Simulation summary

1. InAlGa2As3Sb in Cm, #8: MACE-MPA-0 (machine-learned potential) G_VRH 26.61 GPa, aggregate Young's modulus Y (VRH) 68.92 GPa, ω_max(Γ) of the simulation cell 330.1 cm-1, energy of mixing ΔE_mix (reference states: InGa3As3Sb and InAl3As3Sb, both in space group Cm) -4.176 meV per atom, ν_VRH 0.295, hardness (Vickers, empirical estimate) 4.018 GPa
2. ordered In0.75Al0.25N in Pmmm, #47: MACE-MPA-0 (machine-learned potential) G_VRH 104.2 GPa, aggregate Young's modulus Y (VRH) 263.9 GPa